Calculated properties

H/β-Si3N4(0001) (reconstructed, no other adsorbates, H coverage 2.7 nm⁻²), removal of one surface atom as NH3(g), 1.50 nm² cell / RPBE//r²SCAN+rVV10 (remark: not checked against measurements; an upper bound) / E_rem, lowest value among the sites found, any ligands sourced from the surface 5.65 eV
Ge(100) 2×1 with both atoms of every dimer bearing one H, and Cl in place of 3.1 H per nm², removal of one surface atom as GeCl2(g), 1.28 nm² cell / r²SCAN+rVV10 (remark: not checked against measurements; an upper bound) / E_rem, lowest value among the sites found, any ligands sourced from the surface 4.16 eV
initially bare Rh(111), after adsorbing 12.1 O per nm², removal of one surface atom as Rh(g), 0.75 nm² cell / RPBE//r²SCAN+rVV10 (remark: not checked against measurements; a rebuilt layer, which a real surface needn't reach; an upper bound; its electronic state is in doubt; r2SCAN+rVV10's magnetism here may be an artefact) / E_rem, lowest value among the sites found, any ligands sourced from the surface 5.71 eV
Cl-covered InP(110) at a coverage of 2.7 Cl atoms/nm², starting from the clean surface, removal of one surface atom as InCl(g), 1.47 nm² cell / rev-vdW-DF2//r²SCAN+rVV10 (remark: not checked against measurements; a rebuilt layer, which a real surface needn't reach; an upper bound) / E_rem, lowest value among the sites found, any ligands sourced from the surface 2.06 eV
initially bare VN(100), after replacing 6.0 N per nm² by 3 Cl each, removal of one surface atom as VCl(g), 0.67 nm² cell / r²SCAN+rVV10 (remark: not checked against measurements; a rebuilt layer, which a real surface needn't reach; an upper bound; its electronic state is in doubt) / E_rem, lowest value among the sites found, any ligands sourced from the surface 5.35 eV
initially bare Si0.5Ge0.5(100), with buckled dimers (p(2×2)), after adsorbing 9.8 O per nm², removal of one surface atom as GeO(g), 1.23 nm² cell / r²SCAN+rVV10 (remark: not checked against measurements; a rebuilt layer, which a real surface needn't reach; an upper bound; one random arrangement of the alloy) / E_rem, lowest value among the sites found, any ligands sourced from the surface 6.23 eV
HF-exposed α-quartz SiO2(0001), 9.7 F nm⁻², with 1.4 HF nm⁻² adsorbed, removal of one surface atom as SiF4(g), 1.44 nm² cell / r²SCAN+rVV10 (remark: not checked against measurements; a rebuilt layer, which a real surface needn't reach; an upper bound) / E_rem, lowest value among the sites found, any ligands sourced from the surface 2.21 eV
diamond(111), with one H on each top C atom, after replacing 9.1 H per nm² by Cl, removal of one surface atom as CCl4(g), 0.88 nm² cell / rev-vdW-DF2//r²SCAN+rVV10 (remark: not checked against measurements; an upper bound; its electronic state is in doubt) / E_rem, lowest value among the sites found, any ligands sourced from the surface 6.64 eV
initially bare anatase TiO2(001) surface at an adsorbed HCl coverage of 7.0 nm⁻², removal of one surface atom as TiCl4(g), 1.28 nm² cell / r²SCAN+rVV10 (remark: not checked against measurements; a rebuilt layer, which a real surface needn't reach; an upper bound; the starting surface has a lower form) / E_rem, lowest value among the sites found, any ligands sourced from the surface 3.27 eV
initially clean Al(100) after adsorption of 9.4 I atoms per nm², removal of one surface atom as AlI2(g), 1.27 nm² cell / rev-vdW-DF2//r²SCAN+rVV10 (remark: not checked against measurements; a rebuilt layer, which a real surface needn't reach; an upper bound) / E_rem, lowest value among the sites found, any ligands sourced from the surface 2.27 eV
initially bare CoSi2(111), ending in a Si-Co-Si trilayer, after adsorbing 3.6 Br per nm², removal of one surface atom as CoBr3(g), 1.10 nm² cell / rev-vdW-DF2//r²SCAN+rVV10 (remark: not checked against measurements; an upper bound) / E_rem, lowest value among the sites found, any ligands sourced from the surface 5.62 eV
rearranged bare-surface C54-TiSi2(001) with 23.0 O atoms per nm² adsorbed, removal of one surface atom as SiO(g), 1.57 nm² cell / r²SCAN+rVV10 (remark: not checked against measurements; a rebuilt layer, which a real surface needn't reach; an upper bound) / E_rem, lowest value among the sites found, any ligands sourced from the surface 5.87 eV
pristine monoclinic WO3(001) slab after adding 2.8 HCl per nm² as adsorbate, removal of one surface atom as H2O(g), 1.08 nm² cell / HSE06//r²SCAN+rVV10 (remark: not checked against measurements; an upper bound) / E_rem, lowest value among the sites found, any ligands sourced from the surface 0.89 eV
slab of GaN(0001) passivated with OH on ¾ of its uppermost Ga atoms and H2O on the remaining ¼, at an added HCl coverage of 5.7 per nm², removal of one surface atom as GaCl3(g), 1.05 nm² cell / RPBE//r²SCAN+rVV10 (remark: not checked against measurements; a rebuilt layer, which a real surface needn't reach; an upper bound; the polar slab has an unscreened field; the starting surface has a lower form) / E_rem, lowest value among the sites found, any ligands sourced from the surface 1.36 eV
hydroxylated α-Al2O3(1-102), with 4.1 terminal OH and 4.1 bridging OH per nm², after replacing 5.8 OH per nm² by Cl, removal of one surface atom as AlCl3(g), 1.22 nm² cell / rev-vdW-DF2//r²SCAN+rVV10 (remark: not checked against measurements; a rebuilt layer, which a real surface needn't reach; an upper bound; the starting surface has a lower form) / E_rem, lowest value among the sites found, any ligands sourced from the surface 3.71 eV
F/Si(111), coverage 11.7 F nm⁻², adsorbed on the clean 2×2 adatom/rest-atom reconstruction, removal of one surface atom as SiF2(g), 1.53 nm² cell / rev-vdW-DF2//r²SCAN+rVV10 (remark: not checked against measurements; a rebuilt layer, which a real surface needn't reach; an upper bound) / E_rem, lowest value among the sites found, any ligands sourced from the surface 1.90 eV
(111)-oriented bixbyite-phase Y2O3 with HBr adsorbed on its previously bare surface at an areal density of 4.6 nm⁻², removal of one surface atom as YBr3(g), 1.94 nm² cell / RPBE//r²SCAN+rVV10 (remark: not checked against measurements; a rebuilt layer, which a real surface needn't reach; an upper bound) / E_rem, lowest value among the sites found, any ligands sourced from the surface 3.72 eV
Cl-covered In0.5Ga0.5As(110) at a coverage of 11.0 Cl atoms/nm², starting from the clean surface, removal of one surface atom as GaCl3(g), 1.46 nm² cell / HSE06//r²SCAN+rVV10 (remark: not checked against measurements; a rebuilt layer, which a real surface needn't reach; an upper bound; the alloy is an ordered stand-in) / E_rem, lowest value among the sites found, any ligands sourced from the surface 0.89 eV
initially bare Ir(100), after adsorbing 0.9 Br per nm², removal of one surface atom as Ir(g), 1.18 nm² cell / RPBE//r²SCAN+rVV10 (remark: not checked against measurements; an upper bound) / E_rem, lowest value among the sites found, any ligands sourced from the surface 6.66 eV
fluorinated m-HfO2(001) (7.6 bridging F nm⁻²) after exchange of 5.7 O nm⁻² for 2 F apiece, removal of one surface atom as HfF4(g), 1.05 nm² cell / HSE06//r²SCAN+rVV10 (remark: not checked against measurements; an upper bound; the starting surface has a lower form) / E_rem, lowest value among the sites found, any ligands sourced from the surface 2.14 eV
rearranged configuration of clean monoclinic ZrO2(001) after HBr adsorption at 8.4 molecules/nm², removal of one surface atom as H2O(g), 1.07 nm² cell / rev-vdW-DF2//r²SCAN+rVV10 (remark: not checked against measurements; a rebuilt layer, which a real surface needn't reach; an upper bound) / E_rem, lowest value among the sites found, any ligands sourced from the surface 0.92 eV
initially bare cubic TaN(100), after adsorbing 10.4 O per nm², removal of one surface atom as TaO2(g), 0.77 nm² cell / r²SCAN+rVV10 (remark: not checked against measurements; a lower structure may exist; a rebuilt layer, which a real surface needn't reach; an upper bound; r2SCAN+rVV10's magnetism here may be an artefact; the slab may be too thin; the starting surface has a lower form) / E_rem, lowest value among the sites found, any ligands sourced from the surface 9.37 eV
H-covered GaAs(110) at a coverage of 11.8 H atoms/nm², starting from the clean surface, removal of one surface atom as AsH3(g), 1.35 nm² cell / RPBE//r²SCAN+rVV10 (remark: not checked against measurements; a rebuilt layer, which a real surface needn't reach; an upper bound) / E_rem, lowest value among the sites found, any ligands sourced from the surface 0.69 eV
initially clean W(100) after adsorption of 10.0 F atoms per nm², removal of one surface atom as WF(g), 0.80 nm² cell / r²SCAN+rVV10 (remark: not checked against measurements; an upper bound; r2SCAN+rVV10's magnetism here may be an artefact) / E_rem, lowest value among the sites found, any ligands sourced from the surface 8.62 eV
amorphous Si2N2O with 1.7 NH2, 3.4 OH and 3.4 NH per nm², after adsorbing 5.1 HCl per nm², removal of one surface atom as H2O(g), 1.18 nm² cell / RPBE//r²SCAN+rVV10 (remark: not checked against measurements; a rebuilt layer, which a real surface needn't reach; an upper bound; one patch of a glass that a learned potential made; the starting surface has a lower form) / E_rem, lowest value among the sites found, any ligands sourced from the surface 1.57 eV
initially bare 4H-SiC(11-20), after adsorbing 29.8 F per nm², removal of one surface atom as SiF4(g), 1.07 nm² cell / HSE06//r²SCAN+rVV10 (remark: not checked against measurements; a rebuilt layer, which a real surface needn't reach; an upper bound) / E_rem, lowest value among the sites found, any ligands sourced from the surface -1.56 eV
initially clean Ag(111) after adsorption of 20.8 O atoms per nm², removal of one surface atom as AgO(g), 0.86 nm² cell / RPBE//r²SCAN+rVV10 (remark: not checked against measurements; a rebuilt layer, which a real surface needn't reach; an upper bound; the slab may be too thin) / E_rem, lowest value among the sites found, any ligands sourced from the surface 2.51 eV
initially clean Ta(110) after adsorption of 3.3 Cl atoms per nm², removal of one surface atom as TaCl3(g), 0.92 nm² cell / RPBE//r²SCAN+rVV10 (remark: not checked against measurements; an upper bound) / E_rem, lowest value among the sites found, any ligands sourced from the surface 7.37 eV
initially clean Nb(110) after adsorption of 1.1 N atoms per nm², removal of one surface atom as Nb(g), 0.92 nm² cell / r²SCAN+rVV10 (remark: not checked against measurements; an upper bound) / E_rem, lowest value among the sites found, any ligands sourced from the surface 8.49 eV
tetragonal SrTiO3(001) surface with SrO termination, bare to begin with, plus 2.5 adsorbed HCl per nm², removal of one surface atom as H2O(g), 1.21 nm² cell / rev-vdW-DF2//r²SCAN+rVV10 (remark: not checked against measurements; an upper bound) / E_rem, lowest value among the sites found, any ligands sourced from the surface 1.20 eV
initially bare Ru(10-10), after adsorbing 26.2 F per nm², removal of one surface atom as RuF2(g), 0.92 nm² cell / rev-vdW-DF2//r²SCAN+rVV10 (remark: not checked against measurements; a rebuilt layer, which a real surface needn't reach; an upper bound; its electronic state is in doubt) / E_rem, lowest value among the sites found, any ligands sourced from the surface 3.85 eV